Calculated properties

We ran PET-MAD-S 1.6 (machine-learned potential) on Os2PO5 (I41/amd) and found that its cell volume per atom is 11.6 Å³ per atom.

We ran TASK on BiAsSe3 (P2_1/m, monoclinic) and found that its m_h* (harmonic average over directions) is 0.435 mₑ.

We ran mTASK on CaSc2FeSe6 (R-3, rhombohedral) and found that its DOS within ~0.2 eV of E_F is 0.529 states/eV per atom, its spin polarization near the Fermi level is 15.45 % and its largest on-site spin moment is 3.940 Bohr magnetons.

We ran r2SCAN on Ni2PdCuSn4 (P-3m1, trigonal) and found that its bulk elastic modulus is 115 GPa.

We ran HSE06@PBE on NaLiSn4Cl10 (I422, tetragonal) (at a pressure of 4 GPa) and found that its calculated band-gap energy is 3.53 eV.

When Ba3PbO4 (Amm2, orthorhombic) is calculated with mTASK, the threshold energy for strong absorption (10 per micrometer) is 4.131 eV, the optical reflectivity at a wavelength of 589 nm is 11.36 %, the n at 589 nm is 2.017, the imaginary part of the refractive index at 589 nm is 0.000, the n at 193 nm is 1.952 and the imaginary part of the refractive index at 193 nm is 0.684.

When SrMg4O5 (C2/m, monoclinic) is calculated with SCAN+rVV10, the calculated smallest valence-to-conduction band gap at the same k-point is 4.039 eV.

When La4Ni3PtO10 (P-1, triclinic) (under biaxial strain of -3% in the (001) plane) is calculated with HSE06, the cell volume per atom is 12.8 Å³ per atom.

We ran PBEsol on CuAsSe4 (C2/m, monoclinic) (under +1.8% shear between [100] and [010]) and found that its mean NN distance is 2.525 angstrom, its min. Cu–1NN distance is 2.498 angstrom and its distance from copper to the furthest atom in its first coordination sphere is 2.547 angstrom.

When CdPbO2 (Pmm2, orthorhombic) (at a pressure of 8 GPa) is calculated with HISS, the CBM effective mass is 0.39 mₑ.

When Hf2Rh (I4/mmm) (on the lattice of Ti2Rh) is calculated with optB86b-vdW, the calculated band-gap energy is 0.00 eV. As measured, unstrained Hf2Rh (Ti2Ni type, Fd-3m) has a band gap of 0 eV (a metal, no gap).

We ran r2SCAN on Ir3Pt2Al5 (P4/mmm, tetragonal) ((001)-plane biaxial strain: +2%, cell clamped out of plane) and found that its mean NN distance is 2.652 angstrom, its min. Pt–1NN distance is 2.701 angstrom and its distance from platinum to the furthest atom in its first coordination sphere is 3.367 angstrom.